Simulation summary

* clean In-adatom InN(000-1)-(2×2) surface, reaction GaCl3(g) → GaCl2* + Cl* (dissociative adsorption; GaCl2 goes to the In adatom and Cl to the N rest atom) at an adatom and the nearest rest atom (bare In and bare N), surface cell area 1.30 nm²: r²SCAN+rVV10 Ga–In distance for the bond formed in the reaction, in the product 2.58 angstrom, Cl–N distance for the bond formed in the reaction, in the product 1.77 angstrom